Calculated properties

| formula | space group | method | result |
|---|---|---|---|
| Mg₂Cd₃HgTe₆ | C2 | r2SCAN | average bond length from Hg to its 4 closest atoms 2.850 Å; average bond length from Cd to its 4 closest atoms 2.840 Å |
| ordered Cu₂Zn₀.₅Hg₀.₅SiSe₄ | C2 | PBE | average bond length from Hg to its 4 closest atoms 2.669 Å; average bond length from Zn to its 4 closest atoms 2.504 Å |
| MgCd₂Hg₃O₆ | Cm | PBEsol | average bond length from Hg to its 4 closest atoms 2.259 Å |
| ordered Cd₀.₅Hg₀.₅S₀.₁₂₅Se₀.₁₂₅Te₀.₇₅ | Pmm2 | r2SCAN | average bond length from Hg to its 4 closest atoms 2.796 Å |
| ordered Cd₀.₂₅Hg₀.₅Zn₀.₂₅S | Amm2 | PBEsol | average bond length from Hg to its 4 closest atoms 2.543 Å |
| CdHg7Zn2Te10 | P1 | PBEsol | average bond length from Hg to its 4 closest atoms 2.816 Å |